DFT results

With r2SCAN, we obtain for Pt2Zn4AlSi (space group P-6m2) a lattice constant a of 4.186 Å, a lattice parameter c of 8.028 Å, a ρ of 9.635 g/cm^3, a ⟨dNN⟩ of 2.524 Å and a minimum nearest-neighbour distance of 2.417 Å.
With r2SCAN, we obtain for a Hf atom occupying a Ti lattice site (Hf_Ti) in trigonal Ni3Ti2Si4 (space group P-3m1, No. 164) (site fraction 1/8) a lattice constant a of 3.812 Å, a lattice parameter c of 10.14 Å, a mean distance between the dopant and its 3 nearest neighbours of 2.469 Å and a volume change per atom of 1.009 %.
Calculations on a Ge atom occupying a Sb lattice site (Ge_Sb) (5-fold site) in a sheet of InSb2S4F (site fraction 1/8) with HSE06 yield a lattice constant a of 3.834 Å, a cell length b of 16.82 Å, a thickness between the outermost atoms of 4.845 Å, a mean distance between the dopant and its 5 nearest neighbours of 2.591 Å and a per-atom area change ΔA/A0 of 0.530 %.
Calculations on a S atom occupying a P lattice site (S_P) (site 2 of 4) in monoclinic Ga4NP2As (space group Cm, No. 8) (site fraction 1/12) with r2SCAN yield a lattice constant a of 6.494 Å, a cell length b of 3.754 Å, a lattice parameter c of 24.59 Å, a mean distance between the dopant and its 4 nearest neighbours of 2.418 Å and a volume change per atom of 0.686 %.
With r2SCAN, we obtain for tetragonal ScGeSe (space group P4/nmm, No. 129) a lattice constant a of 3.694 Å and a lattice parameter c of 8.626 Å.
Calculations on Fe5Ge (space group P-3m1) with r2SCAN yield a lattice constant a of 4.069 Å and a lattice parameter c of 5.004 Å.
Calculations on a Sb atom occupying a Te lattice site (Sb_Te) (site 2 of 6) in monoclinic Hg7SeTe6 (space group Cm, No. 8) (site fraction 1/18) with r2SCAN yield a lattice constant a of 7.987 Å, a cell length b of 4.608 Å, a lattice parameter c of 26.40 Å, a mean distance between the dopant and its 4 nearest neighbours of 2.724 Å and a volume change per atom of -0.293 %.
With r2SCAN, we obtain for orthorhombic MgSeO3 (space group Pnma, No. 62) a lattice constant a of 5.914 Å, a cell length b of 7.643 Å and a lattice parameter c of 5.002 Å.
Calculations on a (11-20) slab of ZnCu2PdY4 (~7 Å thick ({110} of the parent cubic lattice)) with PBEsol yield a lattice constant a of 8.469 Å, a cell length b of 8.481 Å, a ⟨dNN⟩ of 2.880 Å and a thickness between the outermost atoms of 4.919 Å.
Calculations on trigonal MoHfN2 (space group P312, No. 149) with r2SCAN yield a lattice constant a of 5.116 Å and a lattice parameter c of 5.775 Å.
Calculations on Sr substituting for Ba in BaZn2GeSi (space group I4mm) (1 in 5) with r2SCAN yield a lattice constant a of 4.489 Å, a lattice parameter c of 10.29 Å, a mean distance between the dopant and its 18 nearest neighbours of 3.449 Å and a volume change per atom of -1.241 %.
With r2SCAN, we obtain for trigonal AuPd2Se3 (space group P-3m1, No. 164) a lattice constant a of 7.407 Å and a lattice parameter c of 5.049 Å.
Calculations on orthorhombic AlGa5P6 (space group Pmm2, No. 25) with r2SCAN yield a lattice constant a of 3.859 Å, a cell length b of 11.58 Å and a lattice parameter c of 5.452 Å.
Calculations on orthorhombic In3PAs2 (space group Imm2, No. 44) with r2SCAN yield a lattice constant a of 4.273 Å, a cell length b of 12.81 Å, a lattice parameter c of 6.036 Å, a ρ of 5.278 g/cm^3, a ⟨dNN⟩ of 2.588 Å and a minimum nearest-neighbour distance of 2.561 Å.
With HSE06, we obtain for chalcopyrite BeCN2 a lattice constant a of 3.735 Å, a lattice parameter c of 6.918 Å, a ρ of 3.376 g/cm^3, a ⟨dNN⟩ of 1.533 Å and a mean separation ⟨d⟩ between carbon and its 4 closest neighbors of 1.482 Å.
Calculations on a Zn atom occupying a Ga lattice site (Zn_Ga) in monoclinic Ga2Sr3As4 (space group C2/m, No. 12) (site fraction 1/6) with r2SCAN yield a lattice constant a of 14.20 Å, a cell length b of 4.158 Å, a lattice parameter c of 9.803 Å, a mean distance between the dopant and its 4 nearest neighbours of 2.599 Å and a volume change per atom of -3.607 %.
Calculations on Si substituting for V in paramontroseite VO2 (space group Pnma) (1 in 8) with r2SCAN yield a lattice constant a of 9.187 Å, a cell length b of 2.825 Å, a lattice parameter c of 4.767 Å, a mean distance between the dopant and its 6 nearest neighbours of 1.796 Å and a volume change per atom of -2.276 %.
With r2SCAN, we obtain for monoclinic Zn2Al10Ga3P6As9 (space group Cm, No. 8) (large pair separation) a lattice constant a of 13.10 Å, a cell length b of 11.78 Å, a lattice parameter c of 9.719 Å and a minimum Zn–Zn separation of 5.429 Å.
With r2SCAN, we obtain for a Se atom occupying a Sb lattice site (Se_Sb) (site 1 of 3) in trigonal GaIn5P3Sb3 (space group P3m1, No. 156) (site fraction 1/9) a lattice constant a of 4.361 Å, a lattice parameter c of 21.27 Å, a mean distance between the dopant and its 4 nearest neighbours of 2.749 Å and a volume change per atom of -0.350 %.
Calculations on orthorhombic Au5Ni3 (space group Cmmm, No. 65) with r2SCAN yield a lattice constant a of 7.385 Å, a cell length b of 8.154 Å and a lattice parameter c of 3.985 Å.
With r2SCAN, we obtain for a Cl atom occupying an O lattice site (Cl_O) (next to 1 Mo) in orthorhombic MoO3 (space group Pnna, No. 52) (site fraction 1/24) a lattice constant a of 5.656 Å, a cell length b of 7.227 Å, a lattice parameter c of 5.489 Å, an average distance from the dopant site to its nearest neighbor of 2.387 Å and a volume change per atom of 2.142 %.
Calculations on monoclinic CuSbS2 (space group C2/c, No. 15) with PBEsol yield a lattice constant a of 7.651 Å, a cell length b of 8.128 Å, a lattice parameter c of 6.418 Å, a ρ of 5.154 g/cm^3, a ⟨dNN⟩ of 2.342 Å and a conventional unit cell angle β of 126.3 degrees. As measured, CuSbS2 (chalcostibite, Pnma) has a density of 5.011 g/cm³ (calculated from X-ray cell).
With HSE06, we obtain for trigonal FeSrO6I (space group P312, No. 149) (remark: not the ground state; doubtful: two programs disagree under PBEsol) a lattice constant a of 5.192 Å and a lattice parameter c of 5.361 Å.
With r2SCAN, we obtain for hexagonal Cr3Mo4 (space group P6/mmm, No. 191) a lattice constant a of 4.802 Å and a lattice parameter c of 4.901 Å.
With PBEsol, we obtain for a Ta atom occupying a Mo lattice site (Ta_Mo) in D019 Ir3Mo (site fraction 1/6) a lattice constant a of 5.487 Å, a lattice parameter c of 4.382 Å, a mean distance between the dopant and its 12 nearest neighbours of 2.739 Å and a volume change per atom of 0.518 %.
Calculations on tetragonal ordered Sr0.25Ca0.75Pd (space group P4/mmm, No. 123) with r2SCAN yield a lattice constant a of 5.036 Å, a lattice parameter c of 7.132 Å, a ρ of 5.816 g/cm^3, a ⟨dNN⟩ of 3.055 Å and a mean separation ⟨d⟩ between palladium and its 14 closest neighbors of 3.291 Å.
Calculations on an As atom occupying a Si lattice site (As_Si) in hexagonal Cu3SrSi2 (space group P63/mmc, No. 194) (site fraction 1/12) with r2SCAN yield a lattice constant a of 4.033 Å, a lattice parameter c of 14.44 Å, a mean distance between the dopant and its 7 nearest neighbours of 2.686 Å and a volume change per atom of 0.585 %.
With r2SCAN, we obtain for rhombohedral SnFeLa2O6 (space group R-3, No. 148) (remark: not the ground state) a lattice constant a of 5.810 Å and a lattice parameter c of 13.41 Å.
With r2SCAN, we obtain for Nb substituting for V in VMo7 (space group R-3m) (1 in 4) a lattice constant a of 8.874 Å, a lattice parameter c of 10.88 Å, a mean distance between the dopant and its 8 nearest neighbours of 2.739 Å and a volume change per atom of 0.926 %.
With r2SCAN, we obtain for a Sb atom occupying a Te lattice site (Sb_Te) (site 2 of 3) in orthorhombic ordered Cd0.25Hg0.75Te (space group Pmn21, No. 31) (site fraction 1/16) a lattice constant a of 9.233 Å, a cell length b of 8.018 Å, a lattice parameter c of 7.637 Å, a mean distance between the dopant and its 4 nearest neighbours of 2.738 Å and a volume change per atom of -0.417 %.
Calculations on Cu substituting for Au in BaAu2Sn (space group P63/mmc) (6.25% Cu) with r2SCAN yield a lattice constant a of 4.757 Å, a lattice parameter c of 11.33 Å, a mean distance between the dopant and its 10 nearest neighbours of 3.099 Å and a volume change per atom of -0.316 %.
With r2SCAN, we obtain for a 2D sheet of ordered In0.5Al0.5S0.75Se0.25 a lattice constant a of 3.754 Å, a cell length b of 6.524 Å, a ⟨dNN⟩ of 2.357 Å, a thickness between the outermost atoms of 5.058 Å and a mean separation ⟨d⟩ between aluminum and its 4 closest neighbors of 2.419 Å.